First-principles data

A (010)-oriented surface of HfSiO₄ [Cmmm] (9.8 Å thick film) was studied in PET-OMat-S+D3(BJ) (machine-learned potential), where its E_surf equals 1.8 J m-2.